HfO₂ (Pca2₁), in-plane cell vectors of the polar phase's (101) plane scaled by +1% biaxial strain, own orientation of lowest energy by r²SCAN+rVV10 => effective number of nearest neighbors of Hf 6.8, mean bond length at Hf sites 2.138 Å, effective number of nearest neighbors of O 3.4, mean bond length at O sites 2.137 Å
monoclinic polymorph of Hf₀.₅Zr₀.₅O₂ (space group P21/c), in-plane lattice fixed to the polar phase's (111) plane at -2% biaxial strain, most stable orientation of this phase, one Hf₁₆Zr₁₆O₆₄ special quasirandom structure by r²SCAN+rVV10 (remark: the monoclinic phase is strongly distorted) => effective number of nearest neighbors of Hf 6.4, mean bond length at Hf sites 2.113 Å, effective number of nearest neighbors of Zr 6.3, mean bond length at Zr sites 2.122 Å, effective number of nearest neighbors of O 3.3, mean bond length at O sites 2.121 Å